Calculated properties

Q: What does scattering in proportion to the density of states in r2SCAN with spin-orbit coupling give for Tl3VSe4 (I-43m, no. 217) (temperature: 600, doping: 21)?
A: The Seebeck coefficient at 600 K and an electron concentration of 10²¹ cm⁻³ with a scattering rate proportional to the density of states is -186 μV K⁻¹ and the Seebeck coefficient at 600 K and a hole concentration of 10²¹ cm⁻³ with a scattering rate proportional to the density of states is 168 μV K⁻¹.

Task: estimate the r2SCAN result for BiPt2Te3 (P3m1).
Answer: net magnetic moment μ 0.00 μ_B/atom

Task: estimate the PBEsol result for SrPd2H3 (Immm).
Answer: net magnetic moment μ 0.00 μ_B/atom

Task: estimate the r2SCAN+rVV10 result for NaInTe2 (R-3m, no. 166).
Answer: mass density 5.49 g/cc, formation energy with respect to competing phases 33 meV atom⁻¹ and cohesive energy 2.89 eV/atom

Q: What does r2SCAN give for YRh3Zn2 (P6/mmm, no. 191)?
A: The maximum phonon frequency ω_max at the Gamma point (no NAC) is 299 cm-1 and the lowest optical phonon frequency is -40 cm-1.

Task: estimate the r2SCAN result for InBO2 (R-3c, no. 167).
Answer: electron effective mass for density of states calculations 4.58 m_0, smallest principal value of the conduction-band effective mass tensor 0.29 m_0, electron effective mass in the heaviest direction 2.27 m_0, vertical energy gap from the conduction band edge to the next band up 0.18 eV, hole DOS mass 2.21 m_0 and minimum eigenvalue of the hole effective-mass tensor 0.62 m_0

Q: What does G0W0 from r2SCAN give for Ca3PN (R-3c, no. 167)?
A: The G0W0-corrected r2SCAN minimum direct band gap is 2.28 eV and the E_g,dir − E_g (G0W0 on r2SCAN) is 0.00 eV.

Q: What does r2SCAN+rVV10 give for BaIn2Te (Cmcm, no. 63)?
A: The net magnetic moment μ is 0.00 μ_B/atom.

Q: What does HSE06+D3 give for Sn2TeI2 (R-3m, no. 166)?
A: The atomic volume is 35.5 A^3/atom.

Task: estimate the r2SCAN result for Zn2Al (P63/mmc, no. 194).
Answer: E_form 0.02 eV/atom

Task: estimate the r2SCAN result for SrPbS2 (P4/mmm).
Answer: atomic volume 27.1 A^3/atom

Q: What does PBEsol give for Mo2AlB (P63/mmc, no. 194)?
A: The logarithmic average phonon frequency ω_log is 25.5 meV, the defect-free London length λ_L is 50 nm, the superconducting coherence length in the clean limit is 2289 nm and the λ × mean-squared phonon energy is 529 meV².

Task: estimate the HSE06 result for K2(N3)I (P4/mbm, no. 127).
Answer: calculated minimum direct band gap 5.27 eV

Task: estimate the r2SCAN result for C15b-type YbCu4In.
Answer: bulk resistivity at room temperature 12.1 micro-ohm cm

Q: What does PBEsol give for Zn3Al (Pm-3m)?
A: The logarithmic average phonon frequency ω_log is 13.3 meV, the defect-free London length λ_L is 21 nm, the superconducting coherence length in the clean limit is 1958 nm and the λ × mean-squared phonon energy is 158 meV².

Q: What does r2SCAN give for RaBa3 (Pm-3m)?
A: The E_form is 0.03 eV/atom.

Task: estimate the HSE06 result for In2O2(CO3) (P1, no. 1).
Answer: net magnetic moment μ 0.00 μ_B/atom

Task: estimate the G0W0 from r2SCAN (with r2SCAN's spin-orbit coupling added) result for MgTe (F-43m).
Answer: calculated lowest direct G₀W₀ quasiparticle gap including SOC 3.93 eV and calculated difference between the direct and fundamental band gaps (G0W0+SOC) 0.00 eV

Task: estimate the optB86b-vdW result for CuC2N3 (Cmcm, no. 63).
Answer: net magnetic moment μ 0.00 μ_B/atom

Q: What does r2SCAN give for IrPS (P213)?
A: The atomic volume is 15.2 A^3/atom.

Q: What does r2SCAN give for orthorhombic polyethylene (CH2)?
A: The atomic volume is 7.7 A^3/atom.

Task: estimate the r2SCAN+rVV10 result for LiBiSnI6 (P312).
Answer: mass density 5.25 g/cc, formation energy with respect to competing phases 53 meV atom⁻¹ and cohesive energy 2.47 eV/atom

Task: estimate the HSE06 result for RbSn2Cl5 (I4/mcm, no. 140).
Answer: calculated band gap 3.78 eV

Q: What does r2SCAN+rVV10 give for ZnSb2 (P42/ncm, no. 138)?
A: The E_form is 0.07 eV/atom.